Crystal  System  Method  Remark  Core-level Ru 3d5/2 binding-energy shift (relative to Ru bonded to 10 C in gaseous RuCp2) [eV]
OH-terminated α-cristobalite SiO2(101) bearing 4.9 single Si–OH groups per square nanometer  Ru atom (in a molecule with no bond to the surface; bonded to 10 C) of intact adsorbed RuCp2, areal coverage of 0.61 per square nanometer  PBEsol ΔSCF on r2SCAN+rVV10 geometries  not checked against measurements; less sure for a transition metal in a compound  0.15